Computed values

| Compound | Case | Method | Remark | Result |
|---|---|---|---|---|
| amorphous In-Ga-Zn-O (In:Ga:Zn = 1:3:2) | O atom (bonded to 1 In and 2 Zn; 2.85 Å from the defect) at an O vacancy (charge 0; the missing O was bonded to 2 In, 1 Ga and 1 Zn; nearest metals In at 1.8 Å, Zn at 1.9 Å, In at 2.3 Å, Zn at 3.2 Å and Ga at 3.2 Å) | r²SCAN | not checked against measurements; a learned potential made the glass; includes a lasting rearrangement of the glass; with the core hole its sign may differ | initial-state chemical shift of the O 1s binding energy from its mean in the defect-free film -0.38 eV; initial-state O 1s core-level shift (CLS) from the same atom's binding energy in the pristine structure -0.14 eV |
| β-gallium sesquioxide | Sr dopant on a Ga site (Sr_Ga), charge +1, spin 1, on the Ga site with 6 O at a mean 2.00 Å, about Cs symmetry, nucleus: Sr with 7 O at 2.25 to 2.87 Å, part of the defect, 2.39 Å from the atom with the most spin | PBEsol on HSE06 geometries | a lower, rearranged state exists | ⁸⁷Sr quadrupolar coupling constant C_Q -76.7 MHz; net unpaired spin inside the atomic Voronoi polyhedron 0.019 electrons |
| layered Y-doped Pca2₁ HfO2, Y on 12.5% of cation sites filling adjacent cation planes ⊥ b in turn, with compensating vacancies on 3.12% of O sites | crossing pathway (O through the cation planes, via Pbcm), uniform ferroelectric switching in a Hf28Y4O62 supercell at zero stress | PBEsol | the same calculation in r2SCAN+rVV10 missed its lab check; real films switch at far lower fields | ideal coercive field from the steepest point of the switching energy profile, forward 17.5 MV/cm; intrinsic E_c from the steepest slope of the path (backward) 19.7 MV/cm |
| initially unpassivated ZrN(100) with oxygen adsorbed to an areal density of 9.5 atoms/nm² | periodic surface cell, 0.84 nm² in area | r2SCAN+rVV10 | a rebuilt layer, which a real surface needn't reach; from a provisional projection; the slab may be too thin | O-Zr ICOHP (avg.), added O attached to 3 Zr -4.34 eV; mean O-Zr bond order (ICOBI) for added O bonded to 3 Zr 0.59 |